According to r2SCAN, HfVSb (I4/mmm) has a ΔHf of -0.42 eV/atom.

According to HSE06, NaCu₃TiSe₄ (P4̄3m) has a ΔHf of -0.85 eV/atom.